a-ZnSnO3, reaction Sn-O + NH3 → Sn-NH2 + H-O of one molecule with one Sn-O bond, attack at Sn with 6 O nearest neighbors, breaking a typical 2.04 Å bond to O, which has 2 Sn and 1 Zn neighbors and bond angles of 127° and 128° with that bond / rev-vdW-DF2 on r2SCAN+rVV10 geometries (remark: not checked against measurements; a learned potential made the glass; other bonds change too; the search is unsure in glasses with a metal; includes a lasting rearrangement of the glass) / energy of the molecule beside the bond before it reacts (relative to the free gas and the empty glass) 1.45 eV
Ag_Ni defect 4.3 Å beneath the Al-terminated (100) surface of NiAl / BEEF-vdW on rescaled rev-vdW-DF2 geometries (remark: the same calculation in rev-vdW-DF2 missed its lab check on pure metals; the clean slab may be magnetic; run without spin, though it may be magnetic) / substitution energy (Ag taken from solid Ag, Ni returned to ferromagnetic solid Ni) 1.87 eV
non-crystalline In–Ga–Zn oxide with [In]:[Ga]:[Zn] = 2:1:3, O atom (bonded to 2 Ga and 1 Zn; 3.93 Å from the defect) at interstitial H (charge -1; as H on metal; nearest metals Zn at 1.7 Å, Zn at 1.9 Å, Zn at 2.5 Å, Zn at 2.8 Å and Zn at 3.1 Å) / LAK on r2SCAN geometries (remark: such values missed their lab check; a learned potential made the glass; usually not the lowest form at this charge; includes a lasting rearrangement of the glass) / quadrupole coupling C_Q of ¹⁷O 4.55 MHz
rutile GeO2 in P42/mnm, tetragonal, pair made of an O monovacancy and a Si dopant on a Ge site (VO–SiGe), charge +1, spin 1/2, about C2v symmetry, nucleus: Si with 5 O at 1.67 to 1.76 Å, part of the defect, 3.76 Å from the atom with the most spin / r2SCAN on HSE06 geometries (remark: this charge is never the stable one) / net spin on the atom (in its Voronoi cell) 0.026 electrons